According to r2SCAN+rVV10, Tl2MnCr2Te6 (C2/m) has a saturation magnetization of 0.33 T and a P(E_F) of 75 %.
According to r2SCAN+U, tetragonal CaNi₂O₄ (I4₁/amd) has a saturation magnetization of 0.29 T.
At the DFT-r2SCAN level, orthorhombic CaRhO₃ (Cmcm) shows a saturation magnetization of 0.21 T and a P(E_F) of -100 %.
At the r2SCAN+U level, Cs2Mn(SeO4)2·6H2O (P21/c) shows a saturation magnetization of 0.15 T.
According to r2SCAN+U, rhombohedral CaMoF₆ (R3̄) has a saturation magnetization of 0.18 T.
According to r2SCAN+U, triclinic Cr₂TcAsO₆ (P1) has a saturation magnetization of 0.41 T.
According to DFT-r2SCAN, orthorhombic hafnium (Fmm2) has a saturation magnetization of 0.074 T and a P(E_F) of 9 %.
Measurements on Y2Co14B (P42/mnm) find a saturation magnetisation of 1 T (293 K). According to DFT-r2SCAN, tetragonal Y₂Co₁₄B (P4₂/mnm) has a saturation magnetization of 1.19 T and a P(E_F) of -58 %.